DFT results

| Compound | System | Functional | Remark | q_IAO(Ga) in the ground state [e] |
|---|---|---|---|---|
| Al₂O₃ on InGa₃Zn₂O₈ (both amorphous) | Ga atom (bonded to 4 O at 1.80 to 1.87 Å; 2.0 Å from the defect's centre; 5.2 Å into the amorphous InGa3Zn2O8 from the interface) at an O vacancy (charge +2; 6.5 Å into the amorphous InGa3Zn2O8 from the interface) in a stack | HSE06 | one small model of the interface; includes a wider rearrangement of the stack; atoms move off their sites | 1.08 |
| Al₂O₃ on InGaZnO₄ (both amorphous) | Ga atom (bonded to 6 O at 1.88 to 2.11 Å; bonded to the added O; 5.4 Å into the amorphous InGaZnO4 from the interface) at interstitial O (charge -2; 6.4 Å into the amorphous InGaZnO4 from the interface) in a stack | HSE06 | one small model of the interface; includes a wider rearrangement of the stack | 1.03 |
| Al₀.₂₅Ga₀.₇₅N coherently grown on (0001)-oriented GaN | Ga atom (bonded to 3 N at 1.97 to 2.10 Å and 1 Ga at 2.67 Å; 1.8 Å from the defect's centre; 3.9 Å into the GaN from the interface at the N face (000-1) of GaN) at an N vacancy (charge -1; 3.6 Å into the GaN from the interface at the N face (000-1) of GaN) in a stack | HSE06 | one small model of the interface; the alloy is an ordered stand-in | 0.55 |
| Al2O3 on GaN(0001) | Ga atom (bonded to 3 N at 1.99 to 2.05 Å; 1.8 Å from the defect's centre; 0.6 Å into the GaN from the interface at the Ga face (0001) of GaN) at an O vacancy (charge 0; 1.1 Å into the amorphous Al2O3 from the interface at the Ga face (0001) of GaN) in a stack | HSE06 | one small model of the interface; the glass has partly ordered | 0.56 |
| SiO2 on the polar faces of GaN | Ga atom (bonded to 3 N at 1.85 to 1.87 Å; 0.0 Å from the defect's centre; 1.1 Å into the GaN from the interface at the Ga face (0001) of GaN) at a Ga dangling bond (backed by three N) (charge +1; 1.1 Å into the GaN from the interface at the Ga face (0001) of GaN) in a stack | HSE06 | one small model of the interface | 0.98 |